We ran HSE06 hybrid DFT on the (211) face of Y3Cu3Sb4 [I-43d, No. 220] (top layer Cu, then Sb, from the bulk band edges) and found that its conduction band minimum below the vacuum level is 4.65 eV.
We ran HSE06 hybrid DFT on the (11-20) face of Cd5TeS4 [R3m, No. 160] (top layer Cd5TeS4, then Cd5TeS4, from the bulk band edges) and found that its conduction band minimum below the vacuum level is 4.62 eV.
When the (101) face of GaAlN2 [I-42d, No. 122] (top layer a half-occupied layer of N, then Ga, from the bulk band edges) is calculated with r2SCAN meta-GGA, the conduction band minimum below the vacuum level is 3.53 eV.
When the (010) face of m-LaNbO4 (top layer 2 O, then La, from the bulk band edges) is calculated with HSE06 hybrid DFT, the conduction band minimum below the vacuum level is 2.51 eV.
We ran r2SCAN meta-GGA on the (010) face of Ag2Cr2GeS6 [C2/m, No. 12] (top layer AgCr, then 2 S, from the bulk band edges) and found that its conduction band minimum below the vacuum level is 4.42 eV.
When the (01-1) face of Fe7O8 [P-1, No. 2] (top layer Fe3O4, then Fe4O4, from the bulk band edges) is calculated with r²SCAN+U, the conduction band minimum below the vacuum level is 3.59 eV.
We ran HSE06 hybrid DFT on the (010) face of Ag2Zr(SeO3)2F2 [Cmce, No. 64] (top layer AgO, then Se, from the bulk band edges) and found that its conduction band minimum below the vacuum level is 2.09 eV.
We ran r2SCAN meta-GGA on the (10-10) face of ZnMnS2 [P3m1, No. 156] (top layer MnS, then ZnS, from the bulk band edges) and found that its conduction band minimum below the vacuum level is 3.46 eV.
We ran r²SCAN+rVV10 on the (110) face of Tl2HgSnSe4 [I-42m, No. 121] (top layer a half-occupied layer of Tl, then Se, from the bulk band edges) and found that its conduction band minimum below the vacuum level is 3.59 eV.
When the (001) face of MgAl2TeSe3 [P1, No. 1] (top layer a half-occupied layer of Al, then Te, from the bulk band edges) is calculated with r²SCAN+rVV10, the conduction band minimum below the vacuum level is 3.65 eV.
We ran HSE06 hybrid DFT on the (010) face of Sr2YInS5 [Cmc21, No. 36] (top layer S, then In, from the bulk band edges) and found that its conduction band minimum below the vacuum level is 3.94 eV.
When the (001) face of grossite (CaAl4O7) (top layer 2 O, then O, from the bulk band edges) is calculated with HSE06 hybrid DFT, the conduction band minimum below the vacuum level is 2.98 eV.
We ran HSE06 hybrid DFT on the (001) face of C12H12BN8Tl [P-1, No. 2] (top layer H (out of NH), then a half-occupied layer of C2H2, C, H, N (out of NH) and Tl, from the bulk band edges) and found that its conduction band minimum below the vacuum level is 0.66 eV.
When the (10-12) surface of BaAgSb [P63/mmc] (ending in AgSb over 2 Ba, from the bulk band edges) is calculated with HSE06 hybrid DFT, the conduction band minimum below the vacuum level is 2.75 eV.
When the (112) face of NaLi3(NH2)4 [I-4, No. 82] (top layer NaLiH, then H, from the bulk band edges) is calculated with HSE06 hybrid DFT, the conduction band minimum below the vacuum level is 0.74 eV.
When the (010) face of CH3O3PSn [P21/c, No. 14] (top layer H, then H and C, from the bulk band edges) is calculated with HSE06 hybrid DFT, the conduction band minimum below the vacuum level is 1.33 eV.
We ran HSE06 hybrid DFT on the (01-12) surface of InGaO3 [R-3] (ending in O over O and In, from the bulk band edges) and found that its conduction band minimum below the vacuum level is 4.01 eV.
We ran r2SCAN meta-GGA on the (001) face of Bi2MgS4 [C2/m, No. 12] (top layer S, then Bi, from the bulk band edges) and found that its conduction band minimum below the vacuum level is 3.48 eV.
When the (11-1) face of Rb3BP2 [C2/c, No. 15] (top layer Rb, then P, from the bulk band edges) is calculated with r²SCAN+rVV10, the conduction band minimum below the vacuum level is 0.93 eV.
We ran HSE06 hybrid DFT on the (111) surface of vacancy-ordered double perovskite Cs2SnCl6 [Fm-3m] (ending in CsCl3 over Sn, from the bulk band edges) and found that its conduction band minimum below the vacuum level is 3.73 eV.
When the (001) face of Ca2MnTa2O8 [C2/c, No. 15] (top layer a half-occupied layer of O, then 2 O, O, Ca2MnTa2, O, 2 O, 2 O and 2 O, from the bulk band edges) is calculated with r²SCAN+U, the conduction band minimum below the vacuum level is 2.44 eV.
We ran HSE06 hybrid DFT on the (001) surface of RbLiF2 [C2/c] (ending in Rb over F, from the bulk band edges) and found that its conduction band minimum below the vacuum level is -0.59 eV.
When the (100) surface of VP2O7 [P21] (ending in O over O, from the bulk band edges) is calculated with HSE06 hybrid DFT, the conduction band minimum below the vacuum level is 6.67 eV.
When the (100) face of Ca2FeO3Cl [P4/nmm, No. 129] (top layer Ca2FeO3Cl, then Ca2FeO3Cl, from the bulk band edges) is calculated with HSE06 hybrid DFT, the conduction band minimum below the vacuum level is 1.76 eV.